First-principles data

* orthorhombic Ag₃Mg₅ (Cmmm, No. 65): BEEF-vdW average DOS within approximately ±0.2 eV of the Fermi level 0.284 states/eV per atom
* monoclinic Ag₄Pd₂Ti (C2/m, No. 12): DFT (PBEsol) average DOS within approximately ±0.2 eV of the Fermi level 0.483 states/eV per atom
* tetragonal Ru₅Si₄W (P4/mmm, No. 123): r2SCAN meta-GGA elastic constant C44 87.43 GPa, Poisson's ratio (Voigt–Reuss–Hill average) 0.317, longitudinal wave speed c_L in a polycrystal 6.611 km/s, transverse sound velocity v_t of the polycrystalline aggregate 3.419 km/s, elastic-constant Debye temperature T_D 487.2 K
* PtCuPTe2 (Cmc21), +2% biaxial strain in the (100) plane: r2SCAN meta-GGA length of lattice vector a 3.918 Å, unit-cell edge length b 17.68 Å, c-axis length 6.377 Å, density 8.190 g/cm3, average nearest-neighbor distance 2.498 Å, minimum distance from Te to its nearest neighbors 2.513 Å
* monoclinic Co₂Nb₃Si₄Ta (Cm, No. 8): HSE06 hybrid DFT average volume per atom 13.8 Å³/atom
* trigonal F₆LiNaSn (P312, No. 149): r2SCAN meta-GGA effective mass of electrons 0.75 m_0
* tetragonal Ag₈Zr (I4/mmm, No. 139): HSE12 theoretical bandgap 0.00 eV
* cubic krypton (Fm3̄m, No. 225): r2SCAN+D4+SOC average volume per atom 47.0 Å³/atom
* tetragonal BNi₄Si (P4/mmm, No. 123): PET-OMat-S (machine-learned potential) formation energy -0.30 eV/atom
* wurtzite zinc monoselenide: DFT (PBEsol) hole eff. mass (directional harmonic avg.) 0.265 m_0 [observed: ZnSe (zincblende, F-43m): hole mass = 0.6 m_e (300 K)]
* MgGe2O5 (P-1): HSE06 hybrid DFT theoretical minimum direct energy gap 4.709 eV
* triclinic manganese fluorotitanate (P1̄, No. 2), -3% (010) biaxial strain, out-of-plane dimension fixed: r2SCAN meta-GGA (remark: doubtful) effective mass of electrons 6.58 m_0